First-principles data

r2SCAN meta-GGA predicts that HfTiNi₂Si₈ [P1, No. 1] has a density of states within about 0.4 eV of the Fermi energy of 0.367 states/eV per atom.